Simulation summary

| crystal | space group | system | method | calculated band gap E<sub>g</sub> [eV] |
|---|---|---|---|---|
| Al<sub>2</sub>SbAs | P-4m2 | - | RPBE+D3 | 0.77 |
| SnGe | R-3m | +3% biaxial strain in the (0001) plane, other dimensions held | r²SCAN | 0.00 |